DFT results

Compound	System	Theory	Remark	Result
a-SiO2 with a surface OH coverage of 4.1 per nm²	dicarbonyl(cyclopentadienyl)(ethyl)ruthenium adsorbed on a full inhibitor layer of acetic acid (bound by AcOH + OH* → C2H3O2* + H2O; 3.4 per nm²), 1.45 nm² of surface per supercell	transition-state theory on HSE06-D3(BJ)//r2SCAN+rVV10	not checked against measurements; one patch of a glass that a learned potential made; the slab has a lower form; with estimated vibrations	Arrhenius desorption activation energy of the intact molecule at 250 °C 0.64 eV; log10[k_des,mol (s⁻¹)] at 150 °C 10.3; log10[k_des,mol (s⁻¹)] at 250 °C 11.8; log10[k_des,mol (s⁻¹)] at 350 °C 12.7
bare Cu(111)	bis(ethylcyclopentadienyl)ruthenium adsorbed on a full inhibitor layer of imidazole (bound by imidazole → C3H3N2* + ½ H2; 6.1 per nm²), 1.48 nm² cell, gas at 10 Pa	transition-state theory on rev-vdW-DF2//r2SCAN+rVV10	not checked against measurements; with estimated vibrations	log10(equilibrium coverage) of the molecularly adsorbed species at 250 °C, as a fraction of sites and with reactions neglected -9.5
a-HfO2 with a surface OH coverage of 6.7 per nm²	HfCl4 adsorbed on a full inhibitor layer of methanethiol (bound by MeSH + OH* → CH3S* + H2O; 3.3 per nm²), less one molecule per cell,, surface cell area 1.19 nm², p = 10 Pa	transition-state theory on HSE06-D3(BJ)//r2SCAN+rVV10	not checked against measurements; one patch of a glass that a learned potential made; with estimated vibrations	log10(equilibrium coverage) of the molecularly adsorbed species at 250 °C, as a fraction of sites and with reactions neglected 0.0
pristine W(110)	reaction HfCp2Cl2 → C10H9Cl2Hf* + H* (by C-H scission; HfCp2Cl2 = dichlorobis(cyclopentadienyl)hafnium) at a full inhibitor layer of aniline (bound by aniline → C6H6N* + ½ H2; 2.7 per nm²), 1.48 nm² of surface per supercell	r2SCAN+rVV10	-	Bader charge on the reacting C atom in the transition state -0.41 e; Bader charge on the reacting H atom in the transition state -0.15 e
clean TiN(100) surface	reaction [C7H6O]* + Ru(tmm)(CO)3 → [C7H6O]Ru(tmm)(CO)2* + CO (Ru(tmm)(CO)3 = tricarbonyl(trimethylenemethane)ruthenium) at a full inhibitor layer of benzaldehyde (bound by benzaldehyde → benzaldehyde*; 2.2 per nm²), less one molecule per cell,, 1.78 nm² of surface per supercell	r2SCAN+rVV10	not checked against measurements	reaction energy before product desorption, relative to the separated reactants 0.22 eV
bare c-TaN(100) (distorted)	reaction Si(nPr)(OMe)3 → C6H15O3Si* + H* (by C-H scission, with the H going to the surface's N; Si(nPr)(OMe)3 = trimethoxy(propyl)silane), surface cell area 1.54 nm², p = 10 Pa	transition-state theory on rev-vdW-DF2//r2SCAN+rVV10	this method missed its lab check on sticking probabilities; a structure isn't fully relaxed; its electronic state is in doubt; the ideal slab's distortion is peculiar to this cell; with estimated vibrations	decadic logarithm of the rate coefficient in s⁻¹ for reaction out of the adsorbed state at 250 °C -2.7
pristine Ru(0001)	tetrakis(dimethylamido)hafnium adsorbed on a full inhibitor layer of (diethylamino)trimethylsilane (bound by SiMe3(NEt2) → SiC7H18N* + ½ H2; 1.9 per nm²), less one molecule per cell,, 1.57 nm² of surface per supercell	transition-state theory on optB88-vdW//r2SCAN+rVV10	not checked against measurements; the inhibitors move aside, over an unknown barrier; with estimated vibrations	Arrhenius desorption activation energy of the intact molecule at 250 °C 3.13 eV; log10[k_des,mol (s⁻¹)] at 150 °C -13.7; log10[k_des,mol (s⁻¹)] at 250 °C -6.5; log10[k_des,mol (s⁻¹)] at 350 °C -1.7
native oxide of Co metal (wurtzite CoO(0001) model, 5.7 bridging OH groups per nm²)	reaction C4H9O3P* + H* + H2O → BuPO3H2 + OH* at a full inhibitor layer of butylphosphonic acid (bound by BuPO3H2 → PC4H10O3* + H*; 2.8 per nm²), 1.40 nm² of surface per supercell	optB88-vdW//r2SCAN+rVV10	r2SCAN+rVV10 missed its lab check on layers' densities and losses; a higher saddle may lie on the way; an unconfirmed saddle; includes a rearrangement of the surface; this method nearly closes the oxide's gap	barrier height measured from the adsorbed state 1.29 eV
hydroxylated (0001) surface of hexagonal La2O3 with 10.0 OH groups per nm²	reaction [C4H9S]* + MoO2Cl2 → Cl* + [C4H9S]MoO2Cl at a full inhibitor layer of butanethiol (bound by BuSH + OH* → C4H9S* + H2O; 5.8 per nm²), less one molecule per cell,, surface cell area 1.20 nm², p = 10 Pa	transition-state theory on HSE06-D3(BJ)//r2SCAN+rVV10	not checked against measurements; from a constrained structure, not a true saddle; other bonds change too; the products lie above the transition state; the slab has a lower form; the surface has many forms, and lower ones may exist; with estimated vibrations	decadic logarithm of the rate coefficient in s⁻¹ for reaction out of the adsorbed state at 400 °C 11.5; log10 of the reaction probability per surface collision at 400 °C -1.1
non-crystalline Si3N4 with 4.3 surface NH2 and 4.3 surface NH per square nanometer	reaction [C5H7O2]* + Mo(C6H6)2 → [C5H7O2]Mo(C6H6)* + C6H6 at a full inhibitor layer of acetylacetone (enol) (bound by Hacac + NH2* → C5H7O2* + NH3; 3.4 per nm²), 1.16 nm² of surface per supercell	rev-vdW-DF2//r2SCAN+rVV10	not checked against measurements; from a constrained structure, not a true saddle; its edge-sharing tetrahedra may be unusually reactive; one patch of a glass that a learned potential made; the slab has a lower form; the top may be a constrained point on the way into the layer	barrier height measured from the adsorbed state 1.64 eV
pristine Pt(111)	reaction Ru(cymene)(chd) → Ru(chd)* + cymene* (Ru(cymene)(chd) = (1,3-cyclohexadiene)(p-cymene)ruthenium), 1.07 nm² of surface per supercell	RPBE//r2SCAN+rVV10	not checked against measurements; its electronic state is in doubt	reaction energy before product desorption, relative to the separated reactants 0.47 eV
(NH2 + H)/Si(100)-(2×1) (1 NH2 and 1 H per dimer, all NH2 on the same side of the row)	reaction Ru(dmbd)(CO)3 → Ru(dmbd)(CO)2* + CO (Ru(dmbd)(CO)3 = tricarbonyl(2,3-dimethylbutadiene)ruthenium), 1.18 nm² of surface per supercell	HSE06-D3(BJ)//r2SCAN+rVV10	not checked against measurements	reaction energy before product desorption, relative to the separated reactants 0.45 eV; ΔE_rxn (separated reactants → separated products) 0.60 eV; gaseous product desorption energy 0.15 eV
O-precovered Mo(110) (θ = 0.5 ML, threefold hollows, 2×1 structure)	reaction Hf(NEtMe)4 → Hf(NEtMe)3* + NEtMe* (Hf(NEtMe)4 = tetrakis(ethylmethylamido)hafnium), 1.12 nm² of surface per supercell	optB88-vdW//r2SCAN+rVV10	r2SCAN+rVV10 missed its lab check on barriers; a lower path may exist; crowded by its periodic images	barrier height measured from the adsorbed state 0.23 eV; transition-state level, with the zero of energy at the separated reactants -2.46 eV